First-principles data

Formula, Symmetry, Functional, Density [g/cm³], Energy above competing phases [meV/atom], Cohesive energy [eV/atom], States at Fermi level [per eV per atom]
SrCuC, P-3m1, r2SCAN, 4.10, 28, 4.53, 0.42